TlYW2O8 (I-4); HSE06; calculated band gap: 2.89 eV
NiCuSi (P6$_{3}$/mmc); r²SCAN; ρ$_{calc}$: 7.44 g/cm3; signed distance to the hull of all other phases (positive above): 51 meV per atom; crystal binding energy relative to isolated atoms: 4.68 eV/atom; DOS(E$_{F}$): 0.23 per eV per atom
Li$_{9}$Sr$_{8}$MgGa$_{8}$Al$_{12}$Si$_{2}$N$_{31}$ (P1); r²SCAN; modulus of rigidity: 81 GPa; Young's modulus: 200 GPa
ZnGa$_{2}$GeAs$_{4}$ (I-42m); r²SCAN; volume per atom: 22.6 Å3/atom
SrSn5As4 (P2/m); r²SCAN; bulk modulus: 46 GPa
Ag$_{24}$OS$_{7}$Br$_{8}$ (P-1); r²SCANh; calculated band gap: 1.26 eV
NaBa$_{2}$PI$_{2}$ (P-3m1); r²SCAN+rVV10; volume per atom: 37.7 Å3/atom
KNa$_{2}$CuAg$_{2}$As$_{2}$ (C2/m), point defect V$_\text{Ag}$ (q = 0), silver-rich environment; r²SCAN; E$_{form}$: 0.98 eV
scheelite GdVO$_{4}$; r²SCAN; largest atom-resolved magnetic moment: 6.89 Bohr magnetons; μ_0M_s: 0.00 T; lowest energy among non-FM spin configurations, referenced to FM: -1 meV per magnetic atom
BiCuO$_{2}$ (P2$_{1}$/m); HSE06; calculated band gap: 2.10 eV
AgBi$_{2}$CuCl$_{8}$ (P2/c); r²SCAN; ρ$_{calc}$: 4.95 g/cm3; signed distance to the hull of all other phases (positive above): 27 meV per atom; crystal binding energy relative to isolated atoms: 2.73 eV/atom
TaCoB$_{3}$ (Cmcm), (111) face, spin-restricted; r²SCAN; surface energy: 2.32 J/m2
Sc$_{4}$Zr$_{9}$S$_{24}$ (C2/m), (001) face; r²SCAN; ionization potential: 6.17 eV
ReTe$_{2}$ (P-1), (001) face; the study of adsorption in HSE06+D4 (starting from r²SCAN+rVV10's structures); adsorption energy E$_{ads}$ of CO calculated using HSE06 with the D4 dispersion correction: -0.15 eV
Ga5GeBiAs3 (Cm), (100) surface; r²SCAN; surface energy: 0.55 J/m2
As$_{2}$S$_{3}$ (P6$_{3}$cm); r²SCAN+rVV10; bulk modulus: 15 GPa; vs expt.: As2S3 (amorphous): bulk modulus 13 GPa (adiabatic)
La$_{3}$AgSb$_{2}$Te$_{2}$ (I2$_{1}$2$_{1}$2$_{1}$), point defect V$_\text{Ag}$ (q = 0), silver-rich environment; r²SCAN+rVV10; E$_{form}$: -0.09 eV
Ba$_{11}$Bi$_{4}$Te$_{5}$ (Cc); r²SCAN+rVV10; modulus of rigidity: 17 GPa; Young's modulus: 43 GPa
CoAl$_{3}$ (C2/m), (100) face, spin-restricted; r²SCAN; surface energy: 1.61 J/m2
Zn$_{4}$(NH$_{2}$)$_{2}$ClF$_{5}$ (Pm); r²SCAN; calculated direct band gap: 4.01 eV
TlRh3O6 (Cmmm); r²SCAN (remark: the magnetic order is undecided); largest atom-resolved magnetic moment: 0.59 Bohr magnetons; μ_0M_s: 0.00 T; magnitude of the spin polarisation of the Fermi-level density of states: 0.00 %; lowest energy among non-FM spin configurations, referenced to FM: -1 meV per magnetic atom
La$_{2}$InGe$_{2}$ (P4/mbm), (110) face; r²SCAN; work function: 3.21 eV
TlSe-type TlInTe$_{2}$; r²SCAN; net magnetic moment μ: 0.00 Bohr magnetons per atom
NaY$_{15}$In$_{15}$AsO$_{48}$ (P1); HSE06; signed distance to the hull of all other phases (positive above): 73 meV per atom
Hf$_{2}$W$_{3}$Ru (R-3m), (0001) face; r²SCAN; surface energy: 3.06 J/m2
V$_{4}$Si$_{3}$O$_{16}$ (I-43d); r²SCAN+U; calculated band gap: 4.05 eV
Ag$_{2}$S (Cmcm), (010) face; r²SCAN; ionization potential: 6.13 eV
MgAs$_{2}$ (I4$_{1}$22); r²SCAN; shallow-acceptor binding energy (hydrogenic effective-mass model): 34.5 meV; orbit radius of an acceptor-bound hole in the hydrogenic model: 16.0 Å; E$_{b}$ (hydrogenic donor): 14.3 meV; effective Bohr radius of a hydrogenic donor: 38.8 Å; effective static dielectric constant seen by a point charge: 12.9
SnBi$_{4}$Po$_{7}$ (P-3m1); rev-vdW-DF2; ρ$_{calc}$: 9.15 g/cm3; signed distance to the hull of all other phases (positive above): 3 meV per atom
Sc$_{7}$ZrV$_{7}$O$_{29}$(CO$_{3}$) (Cm); HSE06; volume per atom: 11.6 Å3/atom
Ni$_{2}$GeAs (P-6m2), (11-23) face, spin-restricted; LDA; work function: 4.94 eV
TaSbO$_{4}$ (Cc); r²SCAN; heat of formation: -2.42 eV/atom